Computed values

| crystal | case | functional | remark | result |
|---|---|---|---|---|
| bare Mo(110) | surface Mo atom (bonded to 10 Mo, and to Br of the adsorbate; level with the adsorbate-free surface's top heavy atom; one of 9 alike) beside reacted SiBr4 (split into BrSi (on Mo) and 3 × Br (on Mo)), coverage 0.89 per nm² | r²SCAN ΔSCF on r²SCAN+rVV10 geometries | its lab check passed, but had no case like this; other products may be lower | Mo 3d5/2 core-level binding energy (CLBE, Fermi-level reference, aligned to one measured peak) 227.74 eV; Mo 3d5/2 relative binding energy (substrate line set to zero) -0.16 eV; ΔBE_initial(Mo 3d5/2) vs. substrate peak -0.05 eV; ΔBE_final(Mo 3d5/2) vs. substrate peak -0.11 eV |
| fluorinated ZnO(10-10) surface of wurtzite, 11.9 F per nm² | Mo atom (bonded to 2 O and 2 Cl, and to O and F of the surface) of intact adsorbed MoO2Cl2, adsorbed at a surface density of 0.75 × 10¹⁴ per cm² | PBEsol ΔSCF on r²SCAN+rVV10 geometries | its lab check passed, but had no case like this; the surface is metastable, as it has a lower form; partly dissociated, with a bond stretched by over 18%; its calibration, in a metal, may not carry over; at best metastable, as a reacted form is lower; a bond of the surface opens; less sure, as electrons probably drifted into a level that the hole pulls down; functionals disagree widely; less sure for a transition metal in a compound | BE(Mo 3d5/2) relative to E_vac of the surface prior to adsorption (single-line experimental calibration) 238.49 eV |
| fluorinated monoclinic HfO2(001) surface with 7.6 bridging F atoms per nm² | Mo atom (bonded to 6 C) of intact adsorbed Mo(CO)6, adsorbed at a surface density of 0.95 × 10¹⁴ per cm² | r²SCAN ΔSCF on r²SCAN+rVV10 geometries | its lab check passed, but had no case like this; one of several forms of this termination; the surface is metastable, as it has a lower form; its calibration, in a metal, may not carry over; less sure for a transition metal in a compound | BE(Mo 3d5/2) relative to E_vac of the surface prior to adsorption (single-line experimental calibration) 234.97 eV |
| clean (100) facet of the cubic polymorph of TaN (distorted structure) | Mo atom (in ClMoO2; bonded to 2 O and Cl, and to N and Ta of the surface) of the adsorbed product of the step MoO2Cl2 → MoO2Cl* + Cl*, adsorbed at a surface density of 0.65 × 10¹⁴ per cm² | r²SCAN ΔSCF on r²SCAN+rVV10 geometries | its lab check passed, but had no case like this; the thin slab distorts; the surface is metastable, as it has a lower form; the program warned about the relaxation's electronic state; the slab is probably too thin, so it may be 0.4 eV off; its calibration, in a metal, may not carry over; the product may have lower forms; less sure for a transition metal in a compound | Mo 3d5/2 core-level binding energy (CLBE, Fermi-level reference, aligned to one measured peak) 228.57 eV |
| (101) face of alpha-cristobalite SiO2 carrying 4.9 hydroxyls per square nanometre as single silanols | Mo atom (in C6H18MoN3; bonded to 3 N, and to O of the surface) of the adsorbed product of the step O-H* + Mo(NMe2)4 → O-Mo(NMe2)3* + HNMe2, adsorbed at a surface density of 0.61 × 10¹⁴ per cm² | HSE06 ΔSCF on r²SCAN+rVV10 geometries | its lab check passed, but had no case like this; its calibration, in a metal, may not carry over; the product may have lower forms; less sure for a transition metal in a compound | BE(Mo 3d5/2) relative to E_vac of the surface prior to adsorption (single-line experimental calibration) 235.12 eV |
| bare Au(111) | Mo atom (in ClMoO2; bonded to 2 O and Cl, and to 3 Au of the surface) of the adsorbed product of the step MoO2Cl2 → MoO2Cl* + Cl*, coverage 0.86 per nm² | r²SCAN ΔSCF on r²SCAN+rVV10 geometries | its lab check passed, but had no case like this; the real surface's full reconstruction is left out; its calibration, in a metal, may not carry over; the product may have lower forms; less sure for a transition metal in a compound | Mo 3d5/2 core-level binding energy (CLBE, Fermi-level reference, aligned to one measured peak) 229.93 eV |